Computed values

Cs2NiCuAs2 (Pmc2_1); DFT-r2SCAN; density: 4.83 g/cm³; cohesive energy: 3.01 eV/atom; states at Fermi level: 0.595 per eV per atom
La2C2Cl (Imma); DFT-r2SCAN; density: 5.40 g/cm³; energy above competing phases: 117 meV/atom; cohesive energy: 5.92 eV/atom; states at Fermi level: 0.55 per eV per atom